formula	symmetry	system	method	remark	result
TaW2B4	No. 71	(010) surface, 8.0 Å slab	r²SCAN	-	⟨d_NN⟩ 2.025 Å; film thickness t from the outermost nuclear positions 6.478 Å; min. internuclear distance 1.789 Å
Rh4Co	No. 166	-	GGA-PBEsol	-	volume per atom 13.0 Å³ per atom
ZnAl4O7	No. 15	neutral Al monovacancy (site 2 of 2), cell size N_atoms = 48	GGA-PBEsol	doubtful: the cell isn't fully relaxed	total magnetization of the cell 1 μB; maximum local spin moment 0.597 μB
ordered Sb2SSe0.5Te1.5	No. 8	-	LDA	-	calculated lowest direct band-gap energy E_dir 0.621 eV